Formula & Space group & System & Theory & Result & experimental value \\
\hline
scandium(III) oxide (Sc2O3) & R-3c & - & SCAN & theoretical density 3.94 g/cm3 & Sc2O3 (body-centred cubic, Ia-3): density = 3.864 g/cm³ \\
α-iron sesquioxide & - & double counting: following, bands: pbesol, kelvin: 600 & PBEsol+DMFT at 600 K, paramagnetic & DMFT band gap in the paramagnetic phase 3.92 eV; largest long-lived local moment along one axis in paramagnetic DMFT 4.70 μB; largest DMFT instantaneous local moment m_inst along the spin quantisation axis 4.73 μB & Fe2O3 (α, R-3c): band gap = 2.2 eV (pure) \\
NiHf2N2 & I4/mmm & - & DFT-r2SCAN & total magnetic moment per atom 0.00 Bohr magnetons per atom & - \\
Ti3Si & P63/mmc & - & DFT-r2SCAN & theoretical density 4.61 g/cm3; ΔE vs. competing phases 59 meV/atom; cohesive energy 5.16 eV per atom; electronic DOS g(E_F) 0.82 per eV per atom & - \\
La2TcN3 & Immm & NSP calculation & DFT-r2SCAN & modulus of rigidity 77.6 GPa; Young's modulus (Y) 201 GPa & - \\
CoAlSi & P21/m & (100) surface, no spin & DFT-r2SCAN & surface energy σ 1.36 J m-2 & - \\
Ba3MgTaNbO9 & P3m1 & - & DFT-r2SCAN & total magnetic moment per atom 0.00 Bohr magnetons per atom & - \\
ZrBe & Cmcm & - & DFT-r2SCAN & theoretical density 5.12 g/cm3; ΔE vs. competing phases 64 meV/atom; cohesive energy 4.83 eV per atom; electronic DOS g(E_F) 0.75 per eV per atom & - \\
Th2Cu2Sn & P4/mbm & (301) face & r2SCAN+rVV10 & surface energy σ 1.48 J m-2 & - \\
MgMo3S4 & P-1 & - & a photovoltaic cell's simulation (drift-diffusion, with HSE06's gap and AMSET on r2SCAN's bands) & optical-to-electrical conversion efficiency under 405 nm laser irradiation 39.1 %; fill factor under 405 nm laser illumination 86 %; short-circuit current per unit incident power under 405 nm laser illumination 327 mA/W; PV cell open circuit voltage under laser light (λ = 405 nm) 1.39 V & - \\
Ag2NiF4 & Pbam & - & DFT-r2SCAN & modulus of rigidity 21 GPa; Young's modulus (Y) 58 GPa & - \\
Na2RuO3 & C2/m & - & PBEsol+DMFT at 600 K & magnetic-ion character at the poorer band edge in DMFT, set to 0 if gapless or if a wide band determines the gap 0.00 % & - \\
Al3Si2P3 & R3m & - & DFT-r2SCAN & volume 20.6 Å³ per atom & - \\
KCr3O8 & C2/m & - & DFT-HSE06 & maximum local magnetic moment 2.37 μB; saturation magnetisation μ_0M_s 0.00 T; energy by which FM order is favored over the best competing order -7 meV per magnetic atom & - \\
Mg2Pt4Si3 & Cmce & (131) face & DFT-r2SCAN & E_vac − E_F 4.60 eV & - \\
HfZrN & P3m1 & no spin & DFT-r2SCAN & modulus of rigidity 83.7 GPa; Young's modulus (Y) 216 GPa & - \\